crystal  method  remark  log10 of the rate constant for desorption in s⁻¹ at 200 °C  log10 of the rate constant for desorption in s⁻¹ at 300 °C  log10 of the rate constant for desorption in s⁻¹ at 400 °C
adsorbed MoF3 on the Mo–Si-terminated t-MoSi2(110) surface (t = tetragonal)  detailed balance with unit sticking on optB88-vdW//rev-vdW-DF2  the same calculation in rev-vdW-DF2 missed its lab check on binding energies  -24.0  -16.7  -11.7
MoO2I2 adsorbed on Mo(110)  detailed balance with unit sticking on RPBE//rev-vdW-DF2  the same calculation in rev-vdW-DF2 missed its lab check on binding energies  -23.3  -16.0  -10.9
HCHO* on Ru(10-11)  detailed balance with unit sticking on RPBE//rev-vdW-DF2  the same calculation in rev-vdW-DF2 missed its lab check on binding energies  6.6  8.5  9.8